Computed values

Within r²SCAN+rVV10, Pt₄S₃SeTe₄ (P3m1, no. 156) is found to have a volume of 22 Å³/atom.

Within LDA, inverse perovskite InTi₃N (uniaxial [001] strain of -0.8%) is found to have a volume of 14 Å³/atom.